Computed values

Crystal & Space group & Method & Volume [Å³ per atom] \\
\hline
Al$_2$(N$_3$)$_3$N & R-3m, #166 & r2SCAN meta-GGA & 34.0 \\